Task: estimate the PBEsol on HSE06 geometries result for a defect pair of a La dopant on a Hf site and a H interstitial in monoclinic HfO2 in P2_1/c (charge +1, spin 1/2, about C1 symmetry, nucleus: O with 1 O at 2.09 Å and 4 Hf at 2.20 to 2.47 Å, 2.09 Å from the atom with the most spin).
Answer: ¹⁷O A_iso -52.8 MHz, ¹⁷O axial hyperfine parameter b with A∥ = a + 2b -61.6 MHz, CQ(¹⁷O) -5.64 MHz and N↑ − N↓ in the atom's Voronoi cell 0.392 electrons

Task: estimate the hybrid DFT (HSE06) result for a C interstitial in α-quartz SiO2 in P3_221 (charge +1, spin 1/2, about C1 symmetry, nucleus: O with 2 Si at 1.58 to 1.64 Å, 3.03 Å from the atom with the most spin) (remark: a lower, rearranged state exists).
Answer: ¹⁷O A_iso -10.1 MHz, ¹⁷O axial hyperfine parameter b with A∥ = a + 2b -4.21 MHz, CQ(¹⁷O) -5.43 MHz, ηQ 0.25, N↑ − N↓ in the atom's Voronoi cell 0.021 electrons and s-orbital spin population in the atom's PAW sphere 0.001 electrons